{"compound": "substitutional Ni on the Al site of the Σ9(221)[1-10] symmetric tilt grain boundary in CsCl-type NiAl", "system": "1.35 solute atoms per nm²", "method": "r²SCAN + Landauer transport", "remark": "this method missed its lab check on pure metals' clean boundaries; a lower structure may exist; may not be converged", "increase in resistance-area product over the clean boundary [fΩ m²]": 0.060, "resistance–area product (RA) [fΩ m²]": 1.18, "electron reflection coefficient R (mean) [%]": 55.6, "areal Landauer conductance [×10¹⁵ S/m²]": 0.4712}
{"compound": "interstitial B at the Σ11 (113)[1-10] symmetric tilt grain boundary in fluorite CoSi2", "system": "2.13 solute atoms per nm²", "method": "LAK + Landauer transport", "remark": "the same calculation in r2SCAN missed its lab check on pure metals' clean boundaries; may not be converged", "increase in resistance-area product over the clean boundary [fΩ m²]": 1.11, "resistance–area product (RA) [fΩ m²]": 3.17, "electron reflection coefficient R (mean) [%]": 71.6, "areal Landauer conductance [×10¹⁵ S/m²]": 0.2258}